* isolated Pt adatom on Pt(111) biaxially stretched by 1.5%: PBEsol distance to the closest Pt atom at the energetically most favorable site 2.52 Å, adatom height at the lowest-energy site, relative to the outermost atom of the clean surface 1.77 Å, Bader charge at the lowest-energy site -0.05 e, unsigned Hirshfeld spin moment of the adatom in its ground-state adsorption site 0.00 μB, energy cost of moving from the fcc to the hcp hollow 0.262 eV